Calculated properties

## zinc blende Al0.67Sc0.33N with Ca on 18.8% of the cation sites and compensating vacancies on 6.25% of the N sites, stress-free, one quasi-random Al23Sc16Ca9N45 cell
HSE06 on r²SCAN+rVV10 geometries results
remark: not checked against measurements
energy relative to the wurtzite-type (B4) structure: 167.9 meV per formula unit